Al₄Cu₄Pt₂IrCoZr₄ in No. 121 | vdW-DF3-opt2 (remark: doubtful: it includes the strain energy of another functional's geometry) | energy of mixing from Zr2IrPtCu2Al2 and Zr2CoPtCu2Al2 in the P-4m2 structure: -3.721 meV/atom